| crystal | symmetry | theory | result |
|---|---|---|---|
| AgSn₂Sb₃ | Cc | r2SCAN+rVV10 | avg. Bader vol. (Ag) 26.5 Å3; avg. Bader vol. (Sn) 31.2 Å3; avg. Bader vol. (Sb) 37.5 Å3 |
| Rh₅Cu | Cm | r²SCAN | avg. Bader vol. (Rh) 14.1 Å3; avg. Bader vol. (Cu) 10.7 Å3 |
| La₂PdPtSn₄ | Amm2 | r²SCAN | avg. Bader vol. (La) 24.5 Å3; avg. Bader vol. (Pd) 22.7 Å3; avg. Bader vol. (Pt) 26.4 Å3; avg. Bader vol. (Sn) 26.2 Å3 |
| Rb₂K₂V₂O₇ | C2/m | r²SCAN | avg. Bader vol. (Rb) 25.1 Å3; avg. Bader vol. (K) 21.3 Å3; avg. Bader vol. (V) 7.7 Å3; avg. Bader vol. (O) 19.0 Å3 |
| BOF | Cm | r2SCAN+rVV10 | avg. Bader vol. (B) 1.5 Å3; avg. Bader vol. (O) 16.9 Å3; avg. Bader vol. (F) 14.5 Å3 |
| AgNbO3 | Pbcm | r²SCAN | avg. Bader vol. (Ag) 16.5 Å3; avg. Bader vol. (Nb) 9.0 Å3; avg. Bader vol. (O) 11.9 Å3 |
| AgNiCo₄S₈ | F4̄3m | r²SCAN | avg. Bader vol. (Ag) 18.9 Å3; avg. Bader vol. (Ni) 13.1 Å3; avg. Bader vol. (Co) 9.2 Å3; avg. Bader vol. (S) 18.6 Å3 |
| CrTiF₆ | P1̄ | r2SCAN+U | avg. Bader vol. (Cr) 7.5 Å3; avg. Bader vol. (Ti) 8.0 Å3; avg. Bader vol. (F) 14.1 Å3 |
| SrRh₂SiP | I4mm | r²SCAN | avg. Bader vol. (Sr) 16.9 Å3; avg. Bader vol. (Rh) 18.4 Å3; avg. Bader vol. (Si) 15.2 Å3; avg. Bader vol. (P) 18.6 Å3 |
| Fr2B12H12 | Fm-3 | r²SCAN | avg. Bader vol. (Fr) 42.3 Å3; avg. Bader vol. (B) 6.7 Å3; avg. Bader vol. (H) 11.8 Å3 |
| LaPd2P2 | I4/mmm | r²SCAN | avg. Bader vol. (La) 20.0 Å3; avg. Bader vol. (Pd) 17.0 Å3; avg. Bader vol. (P) 17.1 Å3 |
| RbV₅S₈ | Cm | r²SCAN | avg. Bader vol. (Rb) 24.3 Å3; avg. Bader vol. (V) 9.6 Å3; avg. Bader vol. (S) 23.5 Å3 |
| K₂MnGeSe₄ | I4̄2m | r2SCAN+rVV10 | avg. Bader vol. (K) 19.8 Å3; avg. Bader vol. (Mn) 15.3 Å3; avg. Bader vol. (Ge) 15.3 Å3; avg. Bader vol. (Se) 34.7 Å3 |
| Ti₄NbAu₃ | P4/mmm | r²SCAN | avg. Bader vol. (Ti) 11.2 Å3; avg. Bader vol. (Nb) 20.6 Å3; avg. Bader vol. (Au) 24.0 Å3 |
| Sr₃Ag₃In₈ | Immm | r²SCAN | avg. Bader vol. (Sr) 20.4 Å3; avg. Bader vol. (Ag) 23.7 Å3; avg. Bader vol. (In) 28.7 Å3 |
| MgPdAu₂ | I4̄m2 | r²SCAN | avg. Bader vol. (Mg) 5.5 Å3; avg. Bader vol. (Pd) 18.4 Å3; avg. Bader vol. (Au) 21.1 Å3 |